[HISS] LaSnO (space group P4/nmm): volume = 23.2 Å³ per atom
[DFT-PBEsol] YScAg3 (space group Cmcm): volume = 20.1 Å³ per atom
[DFT-HSE06] Sc2AgGa3 (space group Pmm2): volume = 18.2 Å³ per atom
[DFT-HSE06] YV2Sn2 (space group I4/mmm): volume = 20.5 Å³ per atom
[rev-vdW-DF2] LuZrPSe (space group R3m): volume = 20.4 Å³ per atom
[DFT-r2SCAN] MgCuPtZn3 (space group Amm2): volume = 15.4 Å³ per atom
[DFT-PBEsol] Zr4In2BN (space group P-3m1): volume = 18.1 Å³ per atom
[MS-PBEl] FeAlGe (space group P4/nmm): volume = 14.1 Å³ per atom
[BEEF-vdW] In3As2N (space group Cmc21): volume = 24.6 Å³ per atom
[DFT (LDA)] CoNiAl2 (space group P4/mmm): volume = 11.1 Å³ per atom
[DFT-PBEsol] AgAlSnS4 (space group I-4): volume = 23.2 Å³ per atom
[optPBE-vdW] OsAlO4 (space group P21/c): volume = 10.2 Å³ per atom
[rVV10] HfSe2IBr (space group C2): volume = 30.5 Å³ per atom
[PET-OMAD-S (machine-learned potential)] KBaHgAs (space group F-43m): volume = 30.8 Å³ per atom
[PET-OMat-S (machine-learned potential)] MgHfAsP (space group P2/m): volume = 19.9 Å³ per atom
[DFT-r2SCAN] Pd4Cu3 (space group R3): volume = 13.6 Å³ per atom